Calculated properties

RPBE gives hydrogen grain-boundary diffusion along the CSL Σ5 (210)[001] symmetric tilt boundary in face-centred cubic gold (remark: the same calculation in r2SCAN missed its lab check) an energy of the substitutional H above the most stable state of H there of 0.11 eV and an energy of the interstitial H above the most stable state of H there of 0.00 eV.
RPBE gives H diffusion along the coincidence interface of Rh(111) with bcc Ta(110) (matched at 6:5 surface cells, rotated by 19.5°, Ta strained by -0.4% and -2.4%) (remark: the same calculation in r2SCAN missed its lab check; an idealized interface; metastable, as the host can rebuild around the defect) an energy of the substitutional H above the most stable state of H there of 1.00 eV.